an O vacancy with added H and OH near the interface of SiO2 on Si(001) (model 2), 0.8 Å into the Si from interface 1 by HSE06 (remark: one site in one model; one charge is only metastable; a lower structure may be missing; this method missed its lab check) => transition level above valence band of Si (+2/0) -0.41 eV, transition level above valence band of Si (+1/0) -1.12 eV
cubic Y$_{2}$O$_{3}$ in Ia-3, substitutional aluminum on the yttrium site (Al$_\text{Y}$), charge +1, spin 1/2, on the Y site with 6 O at a mean 2.28 Å, about C1 symmetry, nucleus: Y with 6 O at 2.23 to 2.40 Å, 2.34 Å from the atom with the most spin by HSE06 (remark: the isotropic part lacks core polarization) => isotropic ⁸⁹Y hyperfine coupling a 5.37 MHz, axial ⁸⁹Y hyperfine coupling b (A∥ = a + 2b) -0.16 MHz
amorphous oxide of In and Ga in the atomic ratio 2:1, O atom (bonded to 1 In and 2 Ga; 2.22 Å from the defect) at interstitial H (charge -1; as H on metal; nearest metals In at 1.8 Å, In at 2.0 Å, Ga at 2.4 Å, Ga at 3.3 Å and Ga at 3.6 Å) by r²SCAN (remark: not checked against measurements; a learned potential made the glass; usually not the lowest form at this charge; without the cell's charged background, about 0.2 eV higher per unit of positive charge; with the core hole its sign may differ) => initial-state O 1s binding-energy shift (relative to its element's mean in the defect-free film) 0.10 eV, initial-state O 1s binding-energy shift (relative to the same atom without the defect) -0.24 eV
monoclinic ZrO$_{2}$ in P2$_{1}$/c, zirconium vacancy defect next to substitutional silicon on the zirconium site (Vac$_\text{Zr}$–Si$_\text{Zr}$), charge -4, C1 symmetry, local vibrational mode: the 2nd highest of 3, mainly a stretch of O-Si by RPBE at r2SCAN's lattice (remark: its lab check passed, but had no case like this) => harmonic wavenumber 990 cm-1
wurtzite GaN in P63mc, interstitial As, charge +3, no free-carrier scattering, 1e20 defects/cm³, averaged over directions by HSE06 (partly with r2SCAN force constants) + T-matrix and Boltzmann transport (remark: the same calculation in r2SCAN missed its lab check on dopants that give free carriers; the defect's scattering is probably a little low) => lattice thermal conductivity at 300 K (with only the defect's force-constant change, as if it had no mass) 87.8 W/(m K)
HfZrO4 in Pc, W on Hf's site next to interstitial H, net spin 1 μB at charge +2 and 2 μB at charge +1, in a metastable form at charge +1 by DD-r2SCAN (remark: the pair isn't bound at some charges) => mass-weighted displacement ΔQ between the charge states (+2/+1) 1.61 amu^½ Å, largest displacement of an atom between the charge states (+2/+1) 0.13 Å
amorphous oxide of In and Ga in the atomic ratio 1:2, O atom (bonded to 1 In and 2 Ga; 2.77 Å from the defect) at an O vacancy holding two H (charge 0; as two H on metals; the missing O was bonded to 1 In and 2 Ga; nearest metals Ga at 2.0 Å, Ga at 2.2 Å, In at 2.3 Å, Ga at 2.8 Å and Ga at 3.5 Å) by LAK on r2SCAN geometries (remark: such values missed their lab check; a learned potential made the glass) => quadrupole coupling C_Q of ¹⁷O 4.45 MHz
gaseous Ir(OMe), name: methoxoiridium by G0W0@ωB97X-D3(BJ)//ωB97X-D3(BJ) (remark: not checked against measurements) => binding energy of occupied level 1 (counted from the highest, with levels of like energy grouped) 7.9 eV, binding energy of occupied level 2 (counted from the highest, with levels of like energy grouped) 8.5 eV, binding energy of occupied level 3 (counted from the highest, with levels of like energy grouped) 8.7 eV, binding energy of occupied level 4 (counted from the highest, with levels of like energy grouped) 8.8 eV, binding energy of occupied level 5 (counted from the highest, with levels of like energy grouped) 9.1 eV, binding energy of occupied level 6 (counted from the highest, with levels of like energy grouped) 9.6 eV
amorphous phase of Na$_{2}$Si$_{2}$O$_{5}$, one H2O molecule, at one cell's bottleneck, in a ring of 4 Na, 2 Si and 6 O atoms, centred 1.45 Å from the nearest atom of the undisturbed glass, closest contact H to O 1.53 Å, at the transition state by r2SCAN+rVV10 (remark: a learned potential made the glass; bonds of the glass change; for the intact gas, which may also react with the glass; a lower path may be missing) => Bader charge of the molecule -0.06 e, longest bond length in the molecule 1.014 Å, largest displacement of an atom of the glass 1.72 Å, strain energy of the glass 0.91 eV
tetragonal SrTiO3 in I4/mcm, Ru on Ti's site, net spin 2 μB at charge +2 and 3 μB at charge +1 by r2SCAN + one-dimensional multiphonon theory with HSE06 coupling (remark: depends on the cell's size; may include a distortion of the host itself; other routes probably dominate; such values missed their lab check badly, and real capture can be far faster) => direct multiphonon capture cross-section at 300 K (electron capture at charge +2) 4.1e-22 cm²
rhombohedral LaAlO$_{3}$, substitutional silicon on the aluminum site next to substitutional nitrogen on the oxygen site (Si$_\text{Al}$–N$_\text{O}$), charge +4, C1 symmetry, local vibrational mode: the 2nd highest of 5 found about its light atoms by r²SCAN (remark: its lab check passed, but had no case like this) => harmonic wavenumber 1024 cm-1, harmonic wavenumber (³⁰Si in place of ²⁸Si at the defect's Si) 1011 cm-1
freestanding (100)-oriented antipolar Pbca HfO$_{2}$ thin film with a thickness of 6 cation layers, indexed on a 10.0 × 5.2 × 5.0 Å cell, with 1 × (O added as a peroxide) on each face per 26 Å² cell by r2SCAN+rVV10 (remark: not checked against measurements; the bare film is only metastable) => energy change from the bare film (per O added as a peroxide, taking up O2, negative if favorable) 0.039 eV, change in ionisation energy from the bare film (from the bulk band edge, mean of both faces) -0.04 eV
amorphous mixed oxide of indium, gallium and zinc in the atomic proportions 3:2:1, Ga atom (with a share of the trapped electrons; neighbours O at 1.86, 1.89 and 1.92 Å; nearest metal In at 2.62 Å; 2.09 Å from the defect) at an O vacancy holding one H (charge -1; as H on metal; the missing O was bonded to 2 In, 1 Ga and 1 Zn; nearest metals Ga at 2.1 Å, In at 2.1 Å, Zn at 2.5 Å, In at 2.5 Å and In at 3.6 Å) by HSE06 ΔSCF on r2SCAN geometries (remark: not checked against measurements; a learned potential made the glass; metals trap two of the electrons, and in HSE06 such forms are almost never as stable as charge +1; includes a lasting rearrangement of the glass; without the cell's charged background, about 0.2 eV higher per unit of positive charge) => core-level Ga 2p binding-energy shift (relative to its element's mean in the defect-free film) -0.21 eV
Pd at the coincidence interface of Cu(111) with Al-terminated wurtzite AlN(0001), substituting for Cu 1.3 Å from the interface plane, one solute atom per 0.72 nm², matched at 13:9 surface cells, rotated by 13.9°, AlN strained by -2.2% and -2.2% by r²SCAN (remark: not checked against measurements; an idealized interface, with no sites tried inside the AlN) => segregation energy from a substitutional site in bulk Cu (negative if bound) -0.26 eV
interstitial H near the HfO$_{2}$–InAs(001) interface (In-terminated InAs), 6.2 Å into the InAs from interface 1, the upper cation-terminated (001) face of InAs against HfO2, bonded to 1 As at charge +1, bonded to 1 In at charge -1 by HSE06 (remark: one site in one model; one charge is only metastable; this method missed its lab check; includes rebonding) => vertical level above valence band of InAs (charge 0 to +1) 0.42 eV, relaxation energy after the vertical transition (charge 0 to +1) 0.76 eV, mass-weighted displacement ΔQ between the charge states (+1/0) 9.7 amu^½ Å
Ru dissolved interstitially in a-SiCN:H with 21% H, charge +3, Fermi level at mid-gap, mean over cells' lowest sites by PBEsol on r2SCAN geometries (remark: not checked against measurements; the glass is a bond-switching model; charge or spin leaves the guest in some cells; the guest binds to a flaw of the glass in some cells; the glass settled further in some cells; this method may prefer other sites) => solution energy (against bulk Ru) 6.01 eV, solution energy (against a free Ru atom) -1.76 eV